Calculated properties

When gaseous Y(SH)3⁻ (doublet, anion of: tris(sulfanyl)yttrium) is calculated with ωB97X-D3(BJ), the ZPE is 0.666 eV, the min. harmonic vib. freq. is 58 1/cm and the highest harmonic frequency is 2720 1/cm.
We ran ωB97X-D3(BJ) on gaseous ZnCpEt (name: (cyclopentadienyl)(ethyl)zinc) and found that its ZPE is 4.050 eV.
We ran ωB97X-D3(BJ) on gaseous nPr⁺ (singlet, rearranged, cation of: propyl radical) and found that its ZPE is 2.420 eV.
When gaseous InH2(NH2)⁻ (doublet, anion of: amidodihydridoindium) is calculated with ωB97X-D3(BJ), the ZPE is 0.940 eV, the min. harmonic vib. freq. is 163 1/cm and the highest harmonic frequency is 3579 1/cm.
When gaseous HfCl(OEt) (name: chloro(ethoxo)hafnium) is calculated with ωB97X-D3(BJ), the ZPE is 1.947 eV.
When gaseous MoO(OMe)2 (name: dimethoxooxomolybdenum) is calculated with ωB97X-D3(BJ) (remark: a ground state's spin is unsure), the ZPE is 2.356 eV.
When gaseous AsOF2⁺ (singlet, cation of: difluorooxoarsenic) is calculated with ωB97X-D3(BJ), the ZPE is 0.223 eV.
We ran ωB97X-D3(BJ) on gaseous HfBr3 (name: hafnium tribromide) and found that its ZPE is 0.059 eV.
We ran ωB97X-D3(BJ) on gaseous Si(SiH3) (name: (silyl)silicon) and found that its ZPE is 0.654 eV, its min. harmonic vib. freq. is 305 1/cm and its highest harmonic frequency is 2219 1/cm.
When gaseous MgBr2 (name: magnesium dibromide) is calculated with ωB97X-D3(BJ), the ZPE is 0.058 eV.
We ran ωB97X-D3(BJ) on gaseous NiH⁺ (triplet, cation of: nickel monohydride) and found that its ZPE is 0.121 eV and its harmonic frequency is 1952 1/cm.
When gaseous Al(NCO)2⁺ (singlet, cation of: bis(isocyanato)aluminium) is calculated with ωB97X-D3(BJ), the ZPE is 0.775 eV, the min. harmonic vib. freq. is 38 1/cm and the highest harmonic frequency is 2440 1/cm.
We ran ωB97X-D3(BJ) on gaseous GaMe2(OAc) (name: (acetato)dimethylgallium) and found that its ZPE is 3.377 eV.
When gaseous SiCpH3⁻ (doublet, anion of: (cyclopentadienyl)silane) is calculated with ωB97X-D3(BJ) (remark: the ion is at best metastable), the ZPE is 2.832 eV.
We ran ωB97X-D3(BJ) on gaseous WCp2H2 (name: bis(cyclopentadienyl)dihydridotungsten) and found that its ZPE is 5.112 eV.
We ran ωB97X-D3(BJ) on gaseous SiHFBr2⁺ (doublet, cation of: dibromofluorosilane) and found that its ZPE is 0.385 eV, its min. harmonic vib. freq. is 151 1/cm and its highest harmonic frequency is 2391 1/cm.